Crystal  Space group  System  Functional  Mean Hf 4f7/2 binding energy with a core hole [eV]  Range of the Hf 4f7/2 binding energies over the sites [eV]
Hf3ZrO8  P-1  element: Hf  r2SCAN, with a core hole  14.28  0.01